Within r2SCAN+rVV10, a phosphorus atom occupying an oxygen lattice site (site 2 of 4) in BiIO4 [No. 29] (1 out of 16) is found to have a calculated widest gap near the Fermi level of 0.904 eV and a calculated gap between filled and empty levels of 0.467 eV. In experiments on undoped BiIO4 (orthorhombic, Pca21), the optical gap is 3.13 eV (powder, 298 K, indirect, UV-vis diffuse reflectance).
Within DFT-PBEsol, CCr2Lu2Si2 [No. 69] is found to have a volume of 15 Å³ per atom.
Within vdW-DF-cx, ScSiTi(001) [No. 129] (slab thickness = 7.2 Å) is found to have a work function of 2.6 eV.
Within HISS, the (11-20) surface of MgSnCoF6 [P312] (8.0 Å film) is found to have a calculated band gap of 5.6 eV.
Within r2SCAN+SOC, the (110) surface of LiTaIrAl [F-43m] (15.1 Å film) (remark: doubtful: it includes the strain energy of another functional's geometry) is found to have a surface energy of 2.5 J/m².
The (100) surface of Pt7AlGe2 [I4/mmm] (7.9 Å film) was studied in DFT-r2SCAN, where its density of states within about 0.2 eV of the Fermi level equals 0.520 states/eV per atom.
Within DFT-PBEsol, Ti substituting for V in VW2 [I4/mmm] (1 in 9) is found to have a density of states within about 0.4 eV of the Fermi level of 0.591 states/eV per atom.
Within DFT-r2SCAN, CoCrILiO6 [No. 146] is found to have a largest spin moment on one atom of 2.750 μB.
Within HSE12, a two-dimensional (2D) nanosheet of ScSe3Si [No. 148] (2-layer slab) is found to have an electron affinity of 4.5 eV.
Cd substituting for In in CaLaZnIn [F-43m] (1 in 8) was studied in SevenNet-0 (machine-learned potential), where its substitution energy equals 0.3 eV.
Within DFT-PBEsol, the (100) surface of CuZn2Al [Pmmn] (6.4 Å film) is found to have a density of states within about 0.2 eV of the Fermi level of 0.329 states/eV per atom.
A neutral silicon antisite on the copper site in CuIr2Si3Sr2 [No. 38] (32-atom supercell, referenced to the pure elements) was studied in DFT-HSE06 (remark: doubtful: it includes the strain energy of another functional's geometry), where its formation energy equals -0.4 eV.
Within DFT-HSE06, the (010) surface of Ca3YZr2N6 [C2/m] (5.0 Å film) is found to have a calculated band gap of 0.0 eV.
Within DFT-HSE06, a two-dimensional (2D) nanosheet of ordered HfS1.5Te0.5 is found to have a calculated widest gap near the Fermi level of 0.622 eV and a calculated gap between filled and empty levels of 0.622 eV.
ordered Ba1.5Sr1.5Mg [No. 12] was studied in DFT-r2SCAN, where its volume equals 50 Å³ per atom.
A cadmium atom occupying an indium lattice site (6-fold site) in CaIn4Mg6 [No. 187] (1 out of 12) was studied in DFT-PBEsol, where its lattice constant a equals 8.271 Å, its lattice constant c equals 4.557 Å, its mean distance from the doped site to its 6 nearest neighbours equals 2.920 Å and its change in volume per atom equals -0.437 %.